As10Te3 (R-3m) | r2SCAN+D3(BJ) | density of electronic states g(E) within roughly 0.4 eV on either side of the Fermi level: 0.153 states/eV per atom
MnCo3 (P-6m2), neutral Mn monovacancy (VMn), 36-atom cell | DFT-PBEsol (remark: doubtful) | density of electronic states g(E) within roughly 0.4 eV on either side of the Fermi level: 1.305 states/eV per atom | spin polarisation in the vicinity of the Fermi level: -7.54 % | cell spin magnetic moment: 24.72 μ_B | largest atomic spin magnetic moment: 1.540 μ_B
Li2CuRhO4 (P2/m), Al substituting for Cu, 1 in 4 | r2SCAN-L | density of electronic states g(E) within roughly 0.4 eV on either side of the Fermi level: 0.349 states/eV per atom | spin polarisation in the vicinity of the Fermi level: -16.69 % | cell spin magnetic moment: 3.477 μ_B | largest atomic spin magnetic moment: 0.526 μ_B
Ta5V5Si6 (Amm2), neutral N interstitial (N_i), 32-atom cell | optPBE-vdW | density of electronic states g(E) within roughly 0.4 eV on either side of the Fermi level: 0.641 states/eV per atom
Si6C (I-4m2), Ge on the Si site (GeSi) (site 4 of 7), 4.17% Ge | DFT (LDA) | density of electronic states g(E) within roughly 0.4 eV on either side of the Fermi level: 0.058 states/eV per atom
Fe3Co2Pt7Ni2 (P4/mmm), Al substituting for Pt (next to 8 Co and 4 Pt), 7.14% Al | DFT-PBEsol | density of electronic states g(E) within roughly 0.4 eV on either side of the Fermi level: 1.072 states/eV per atom | spin polarisation in the vicinity of the Fermi level: -33.89 % | cell spin magnetic moment: 29.74 μ_B | largest atomic spin magnetic moment: 2.875 μ_B
KLaFe2O6 (P4/mmm), Mn substituting for Fe, 1 in 8 | DFT-r2SCAN | density of electronic states g(E) within roughly 0.4 eV on either side of the Fermi level: 0.131 states/eV per atom | spin polarisation in the vicinity of the Fermi level: 36.93 % | cell spin magnetic moment: 30.92 μ_B | largest atomic spin magnetic moment: 3.517 μ_B
MoCu3Te4 (P-43m) | DFT-r2SCAN | density of electronic states g(E) within roughly 0.4 eV on either side of the Fermi level: 0.701 states/eV per atom
Pd3In2Sb (Cmcm) | SOGGA | density of electronic states g(E) within roughly 0.4 eV on either side of the Fermi level: 0.440 states/eV per atom
V6PtIn (Pm-3) | vdW-DF | density of electronic states g(E) within roughly 0.4 eV on either side of the Fermi level: 1.268 states/eV per atom
LaY4Se5 (R-3m), neutral Se self-interstitial (Se_i), 30-atom cell | DFT-r2SCAN | density of electronic states g(E) within roughly 0.4 eV on either side of the Fermi level: 0.438 states/eV per atom
ordered Hf0.75Zr0.25C (P4/mmm), neutral Zr monovacancy (VZr), 32-atom cell | r2SCAN+SOC | density of electronic states g(E) within roughly 0.4 eV on either side of the Fermi level: 0.224 states/eV per atom
AgCu2AlS4 (I-42m) | DFT (LDA) | density of electronic states g(E) within roughly 0.4 eV on either side of the Fermi level: 0.616 states/eV per atom
TaCo4Al3 (I4/mmm), Zn on the Al site (ZnAl) (site 2 of 2), 1 in 12 | DFT (LDA) | density of electronic states g(E) within roughly 0.4 eV on either side of the Fermi level: 0.657 states/eV per atom | largest atomic spin magnetic moment: 0.442 μ_B
ordered CaIr2Ga1.5Al0.5 (P-4m2), In on the Ga site (InGa) (4-fold site), 1 in 12 | DFT-r2SCAN | density of electronic states g(E) within roughly 0.4 eV on either side of the Fermi level: 0.376 states/eV per atom
W2Rh9Zn (P4/mmm) | r2SCAN+SOC | density of electronic states g(E) within roughly 0.4 eV on either side of the Fermi level: 0.723 states/eV per atom
Sc4Ru2GaSn (R-3m), neutral Sc vacancy (next to 1 Ga, 4 Ru, 6 Sc and 3 Sn), 32-atom cell | DFT-r2SCAN | density of electronic states g(E) within roughly 0.4 eV on either side of the Fermi level: 0.509 states/eV per atom
Ge4SiC (I-4m2) | DFT-HSE06 | density of electronic states g(E) within roughly 0.4 eV on either side of the Fermi level: 0.023 states/eV per atom
LuAuAl (P31m) | HSE12s | density of electronic states g(E) within roughly 0.4 eV on either side of the Fermi level: 0.410 states/eV per atom
Ti2TaNbC3 (R3m) | DFT-r2SCAN | density of electronic states g(E) within roughly 0.4 eV on either side of the Fermi level: 0.541 states/eV per atom
MnGaAl (Amm2), Mo on the Mn site (MoMn), 1 in 12 | DFT-PBEsol | density of electronic states g(E) within roughly 0.4 eV on either side of the Fermi level: 0.541 states/eV per atom | spin polarisation in the vicinity of the Fermi level: 0.40 % | cell spin magnetic moment: 12.22 μ_B | largest atomic spin magnetic moment: 1.751 μ_B
Pt3In2 (P6_3/mmc), Tl on the In site (TlIn) (site 2 of 3), 1 in 16 | DFT-HSE06 (remark: doubtful) | density of electronic states g(E) within roughly 0.4 eV on either side of the Fermi level: 0.152 states/eV per atom
Mo2WPt6Cu2Ni (Amm2) | DFT-HSE06 | density of electronic states g(E) within roughly 0.4 eV on either side of the Fermi level: 0.537 states/eV per atom | excess enthalpy over a mechanical mixture of Cmmm Mo2WPt6Cu3 and Cmmm Mo2WPt6Ni3: 1.116 meV per atom
Ca2Rh3Zn (R-3m) | optB88-vdW | density of electronic states g(E) within roughly 0.4 eV on either side of the Fermi level: 0.870 states/eV per atom